DFT results

Q: What does vdW-DF3-opt2 give for C₁₈H₈N₄O₂ (C2/m) (at a pressure of 2 GPa) (remark: doubtful)?
A: The mean electron mass is 1.20 m_e.

Task: estimate the TASK result for Ge₂H₂Cl₄ (P2₁/c) (remark: doubtful).
Answer: mean electron mass 4.14 m_e

Q: What does r²SCAN+D3(BJ) give for C₄H₁₀Se (P2₁) (at a pressure of 1 GPa)?
A: The mean electron mass is 1.07 m_e.

Q: What does r²SCAN give for Cs4TaSb3N8 (P-4) (remark: doubtful)?
A: The mean electron mass is 0.78 m_e.